formula; symmetry; case; lab value; theory; result
Ag3VO4; P-43n; -; -; DFT-r2SCAN; "theoretical density 6.41 g/cm3; E_hull (compound itself excluded from the hull) 33 meV/atom; cohesive energy per atom 4.31 eV per atom"
Zn4As2Se; P2/m, No. 10; -; -; r²SCAN+rVV10; "theoretical density 5.55 g/cm3; E_hull (compound itself excluded from the hull) 57 meV/atom; cohesive energy per atom 2.54 eV per atom"
Ni2C; P-3m1; -; -; DFT-r2SCAN; "theoretical density 7.21 g/cm3; E_hull (compound itself excluded from the hull) 38 meV/atom; cohesive energy per atom 5.60 eV per atom; DOS at EF 0.76 per eV per atom"
MoGeBi; P-4m2, No. 115; -; -; r²SCAN+rVV10; "theoretical density 9.81 g/cm3; E_hull (compound itself excluded from the hull) 73 meV/atom; cohesive energy per atom 4.25 eV per atom; DOS at EF 0.37 per eV per atom"
Ag2ZnSnS3; Ima2; -; -; r²SCAN+rVV10; "theoretical density 5.61 g/cm3; E_hull (compound itself excluded from the hull) 55 meV/atom; cohesive energy per atom 3.41 eV per atom"
GeS2; Cmcm, No. 63; -; GeS2 (phase not stated): density 3.01 g/cm³, cohesive energy 3.63 eV per atom (heats of formation); DFT-r2SCAN; "theoretical density 3.74 g/cm3; E_hull (compound itself excluded from the hull) 259 meV/atom; cohesive energy per atom 3.41 eV per atom; DOS at EF 0.21 per eV per atom"
Mg7Zn2Fe21O39N; Cm; -; -; DFT-r2SCAN; "theoretical density 4.70 g/cm3; E_hull (compound itself excluded from the hull) 58 meV/atom; cohesive energy per atom 5.13 eV per atom"
Al2CS; P-3m1, No. 164; -; -; r²SCAN+rVV10; "theoretical density 2.64 g/cm3; E_hull (compound itself excluded from the hull) -27 meV/atom; cohesive energy per atom 5.30 eV per atom"
Ag4PtSe3; P-1, No. 2; -; -; r²SCAN+rVV10; "theoretical density 9.04 g/cm3; E_hull (compound itself excluded from the hull) 42 meV/atom; cohesive energy per atom 3.53 eV per atom"
Sr3PtTe4; R-3m, No. 166; -; -; DFT-r2SCAN; "theoretical density 6.11 g/cm3; E_hull (compound itself excluded from the hull) 276 meV/atom; cohesive energy per atom 3.87 eV per atom; DOS at EF 0.23 per eV per atom"
MgScN; P3m1, No. 156; -; -; DFT-r2SCAN; "theoretical density 3.05 g/cm3; E_hull (compound itself excluded from the hull) 16 meV/atom; cohesive energy per atom 4.95 eV per atom; DOS at EF 0.14 per eV per atom"
SiTe2Se2; Pca21, No. 29; -; -; r²SCAN+rVV10; "theoretical density 4.88 g/cm3; E_hull (compound itself excluded from the hull) 35 meV/atom; cohesive energy per atom 3.31 eV per atom"
CoNi2Ge2; P21/m, No. 11; -; -; DFT-r2SCAN; "theoretical density 8.51 g/cm3; E_hull (compound itself excluded from the hull) 18 meV/atom; cohesive energy per atom 4.55 eV per atom; DOS at EF 0.52 per eV per atom"
Zn3(PO4)2; Aea2, No. 41; -; Zn3(PO4)2 (monoclinic, C2/c): density 3.83 g/cm³; DFT-r2SCAN; "theoretical density 4.16 g/cm3; E_hull (compound itself excluded from the hull) 31 meV/atom; cohesive energy per atom 4.71 eV per atom"
Zr2Mo2Si; P-1, No. 2; -; -; DFT-r2SCAN; "theoretical density 7.39 g/cm3; E_hull (compound itself excluded from the hull) 116 meV/atom; cohesive energy per atom 5.87 eV per atom; DOS at EF 0.48 per eV per atom"
Au2O3Se3S; P1; -; -; r²SCAN+rVV10; "theoretical density 6.59 g/cm3; E_hull (compound itself excluded from the hull) -4 meV/atom"
AgSbTe2; P-3m1, No. 164; -; AgSbTe2 (Fm-3m): density 7.12 g/cm³ (composition may be Ag19Sb29Te52); r²SCAN+rVV10; "theoretical density 6.80 g/cm3; cohesive energy per atom 2.85 eV per atom"
Li3O; Pmmn, No. 59; nonmagnetic calculation; -; DFT-r2SCAN; "theoretical density 1.37 g/cm3; cohesive energy per atom 3.36 eV per atom; DOS at EF 0.12 per eV per atom"
ZrRu2O5; Pmn21, No. 31; -; -; DFT-r2SCAN; "theoretical density 6.69 g/cm3; E_hull (compound itself excluded from the hull) 106 meV/atom; cohesive energy per atom 6.03 eV per atom; DOS at EF 0.26 per eV per atom"
Cu2HfO5; P21, No. 4; -; -; DFT-r2SCAN; "theoretical density 6.90 g/cm3; E_hull (compound itself excluded from the hull) 96 meV/atom; cohesive energy per atom 5.26 eV per atom; DOS at EF 0.16 per eV per atom"
Co4Ge5; C2/m, No. 12; -; -; DFT-r2SCAN; "theoretical density 8.00 g/cm3; E_hull (compound itself excluded from the hull) 70 meV/atom; cohesive energy per atom 4.28 eV per atom; DOS at EF 0.50 per eV per atom"
NiScAlS4; Cm; -; -; r²SCAN+rVV10; "theoretical density 3.50 g/cm3; E_hull (compound itself excluded from the hull) 76 meV/atom; cohesive energy per atom 4.91 eV per atom"
In2Ge2S3; R-3m, No. 166; -; -; r²SCAN+rVV10; "theoretical density 4.68 g/cm3; E_hull (compound itself excluded from the hull) 42 meV/atom; cohesive energy per atom 3.74 eV per atom; DOS at EF 0.03 per eV per atom"
NiAs-type FeSb; P63/mmc; -; density 8.05 g/cm³ (hexagonal, X-ray diffraction); DFT-r2SCAN; "theoretical density 7.99 g/cm3; cohesive energy per atom 3.52 eV per atom; DOS at EF 0.511 per eV per atom"